First-principles data

compound & space group & case & functional & electron affinity [eV] \\
\hline
MnNiP2S6 & C2 & freestanding sheet, 1 layer & rev-vdW-DF2 & 5.32 \\
KLaTi2O6 & I-42m & (100) surface, 10.9 Å film & r2SCAN+rVV10 & 3.70 \\